First-principles data

Hf0.5Zr0.5O2 in the polar orthorhombic Pca2_1 structure with Al replacing 6.25% and Ti replacing 3.12% of the cations, charge-balanced by vacancies on 1.56% of the O sites, cell and ions relaxed to zero stress, single Zr15Hf14Al2TiO63 SQS cell / DFT-HSE06 / direction-averaged clamped-strain static permittivity: 26.4 / static dielectric constant along the long a axis at fixed strain: 20.0 / constant-strain static dielectric constant, b-axis component: 27.6 / static dielectric tensor component ε33 at fixed strain, with 3 along the polar axis c: 31.5
8-formula-unit perovskite BaZrO3 cell containing 1 Ga and 1 Nb in place of Zr atoms, lowest-energy configuration located, stress-free, space-group symmetry C2/m, apc ≤ bpc ≤ cpc, clamped single domain at 0 K / r²SCAN+rVV10 with PBEsol's Born charges and ε∞ (remark: this method missed its lab check; its symmetry isn't settled; its force constants are noisier than usual) / average static dielectric constant: 58.5 / static dielectric constant along a: 54.5 / static dielectric tensor component εbb: 54.5 / static k value in the c direction: 66.6
BaTiO3–BaSnO3 perovskite superlattice with (110) orientation, 2 and 2 cation planes in turn, stress-free, space group Pma2, pseudocubic axes a ≤ b, single domain at 0 K and fixed strain / r²SCAN+rVV10 with PBEsol's Born charges and ε∞ (remark: this method missed its lab check; the cell is polar, so this may be a frozen ferroelectric's response) / average static dielectric constant: 38.7 / out-of-plane static dielectric constant: 31.8 / static dielectric constant along a: 48.2 / static dielectric tensor component εbb: 48.2 / static k value in the c direction: 19.9
polar o-ZrO2 co-doped with cation-site V (3.12%) and anion-site N (1.56%), cell and ions relaxed to zero stress, single Zr31VO63N SQS cell / DFT-HSE06 / direction-averaged clamped-strain static permittivity: 25.5 / static dielectric constant along the long a axis at fixed strain: 21.2 / constant-strain static dielectric constant, b-axis component: 27.4 / static dielectric tensor component ε33 at fixed strain, with 3 along the polar axis c: 27.9
polar orthorhombic (Pca21) ZrO2 with Tb on 12.5% of the cation sites and compensating vacancies on 3.12% of the O sites, stress-free, one quasi-random Zr28Tb4O62 cell / DFT-HSE06 (remark: a more distorted form of the stress-free polar phase is lower) / direction-averaged clamped-strain static permittivity: 25.5 / static dielectric constant along the long a axis at fixed strain: 20.6 / constant-strain static dielectric constant, b-axis component: 25.7 / static dielectric tensor component ε33 at fixed strain, with 3 along the polar axis c: 30.3
perovskite BaTiO3 with 2 Gd substituting for Ba and 1 Ba vacancy per 8 formula units, lowest-energy configuration located, stress-free, space-group symmetry P4mm, apc ≤ bpc ≤ cpc, clamped single domain at 0 K / DFT (LDA) (remark: the same calculation in r2SCAN+rVV10 missed its lab check; functionals give different forms of the perovskite cell; the cell is polar, so this may be a frozen ferroelectric's response) / average static dielectric constant: 49.6 / static dielectric constant along a: 64.2 / static dielectric tensor component εbb: 64.2 / static k value in the c direction: 20.4
polar Pca2₁ phase of ZrO2 with 6.25 cat.% Sr and 12.5 cat.% Nb, cell and ions relaxed to zero stress, single Zr26Nb4Sr2O64 SQS cell / DFT-r2SCAN / direction-averaged clamped-strain static permittivity: 31.9 / static dielectric constant along the long a axis at fixed strain: 23.6 / constant-strain static dielectric constant, b-axis component: 36.2 / static dielectric tensor component ε33 at fixed strain, with 3 along the polar axis c: 35.8
P21/c Hf0.25Zr0.75O2 with 12.5% of the cations replaced by Ga, charge-balanced by O vacancies at 3.12% site concentration, cell and ions relaxed to zero stress, single Zr21Hf7Ga4O62 SQS cell / DFT-PBEsol / direction-averaged clamped-strain static permittivity: 19.2 / ε_min^S (static, smallest principal value): 16.8 / middle principal static relative permittivity at fixed strain: 19.5 / greatest principal value of the static relative permittivity tensor at zero strain change: 21.4